DFT results

With HSE06 on r2SCAN geometries, we obtain for an In atom (neighbours O at 2.11, 2.13, 2.14 and 2.22 Å; nearest metal Ga at 3.14 Å; 1.69 Å from the defect) with the most spin in its sphere at an O vacancy with one H 3.5 Å away (charge 0; as H on metal; the missing O was bonded to 1 In, 1 Ga and 2 Zn; the metals nearest to the vacant site are In at 1.7 Å, In at 2.2 Å, In at 2.3 Å, Zn at 2.9 Å and Ga at 3.4 Å) in amorphous mixed oxide of indium, gallium and zinc in the atomic proportions 4:2:3 (remark: not checked against measurements; a learned potential made the glass; this method's Ga and In couplings were 30 to 70% too small in two measured radicals; the isotropic part lacks core polarization; this form is never the stable one in HSE06) a Fermi contact term for ¹¹⁵In of 2384 MHz, a ¹¹⁵In hyperfine interaction along the principal axis of weakest coupling of 2297 MHz, a principal hyperfine parameter A_ii of ¹¹⁵In (second largest in magnitude) of 2299 MHz and a largest-magnitude eigenvalue of the In-115 hyperfine matrix of 2558 MHz.
Calculations on an In atom (neighbours O at 2.09, 2.16 and 2.18 Å; H at 1.87 Å; nearest metal In at 3.26 Å; 1.87 Å from the defect) at an O vacancy with one H 3.3 Å away (charge 0; as H on metal; the missing O was bonded to 1 In and 2 Zn; the metals nearest to the vacant site are In at 2.0 Å, In at 2.0 Å, In at 2.6 Å, In at 2.7 Å and In at 3.8 Å) in amorphous InZnO_x (In/Zn = 2/1) with r²SCAN (remark: not checked against measurements; a learned potential made the glass; it may ionize in a larger cell; this method's Ga and In couplings were 30 to 70% too small in two measured radicals; the isotropic part lacks core polarization; this form is never the stable one in HSE06) yield a Fermi contact term for ¹¹⁵In of 1302 MHz, a ¹¹⁵In hyperfine interaction along the principal axis of weakest coupling of 1248 MHz, a principal hyperfine parameter A_ii of ¹¹⁵In (second largest in magnitude) of 1252 MHz and a largest-magnitude eigenvalue of the In-115 hyperfine matrix of 1407 MHz.
With HSE06 on r2SCAN geometries, we obtain for an In atom (neighbours O at 2.08, 2.08, 2.09, 2.20 and 2.28 Å; nearest metal Zn at 3.09 Å; 4.31 Å from the defect) at an O vacancy holding one H (charge 0; as H on metal; the missing O was bonded to 2 In and 2 Zn; nearest metals In at 2.0 Å, Zn at 2.2 Å, Zn at 2.2 Å, In at 2.2 Å and Ga at 2.7 Å) in amorphous InGaZnO4 of low density (5.24 g/cm³) (remark: not checked against measurements; a learned potential made the glass; it may ionize in a larger cell; this method's Ga and In couplings were 30 to 70% too small in two measured radicals; the isotropic part lacks core polarization; this form is never the stable one in HSE06) a Fermi contact term for ¹¹⁵In of 108 MHz, a ¹¹⁵In hyperfine interaction along the principal axis of weakest coupling of 104 MHz, a principal hyperfine parameter A_ii of ¹¹⁵In (second largest in magnitude) of 104 MHz and a largest-magnitude eigenvalue of the In-115 hyperfine matrix of 117 MHz.
With LAK on r2SCAN geometries, we obtain for an In atom (neighbours O at 2.03, 2.16, 2.17, 2.18, 2.25 and 2.36 Å; nearest metal In at 3.15 Å; 5.31 Å from the defect) at an O vacancy with one H 4.0 Å away (charge 0; as H on metal; the missing O was bonded to 4 Zn; the metals nearest to the vacant site are Zn at 1.7 Å, Zn at 1.9 Å, Zn at 2.0 Å, In at 2.5 Å and Zn at 3.2 Å) in amorphous In-Ga-Zn oxide (In:Ga:Zn = 5:1:6) (remark: not checked against measurements; a learned potential made the glass; it may ionize in a larger cell; the isotropic part lacks core polarization; this form is never the stable one in HSE06) a Fermi contact term for ¹¹⁵In of 82.0 MHz, a ¹¹⁵In hyperfine interaction along the principal axis of weakest coupling of 79.0 MHz, a principal hyperfine parameter A_ii of ¹¹⁵In (second largest in magnitude) of 80.0 MHz and a largest-magnitude eigenvalue of the In-115 hyperfine matrix of 87.0 MHz.
With LAK on r2SCAN geometries, we obtain for an In atom (neighbours O at 2.05, 2.10, 2.12, 2.13 and 2.21 Å; nearest metal Ga at 3.04 Å; 4.11 Å from the defect) at an O vacancy (charge +1; the missing O was bonded to 1 In and 2 Ga; nearest metals Ga at 1.8 Å, In at 2.0 Å, Ga at 2.2 Å, Zn at 3.0 Å and In at 3.2 Å) in amorphous mixed oxide of indium, gallium and zinc in the atomic proportions 2:3:1 (remark: not checked against measurements; a learned potential made the glass; the isotropic part lacks core polarization; this form is never the stable one in HSE06) a Fermi contact term for ¹¹⁵In of 43.4 MHz, a ¹¹⁵In hyperfine interaction along the principal axis of weakest coupling of 40.6 MHz, a principal hyperfine parameter A_ii of ¹¹⁵In (second largest in magnitude) of 41.5 MHz and a largest-magnitude eigenvalue of the In-115 hyperfine matrix of 48.2 MHz.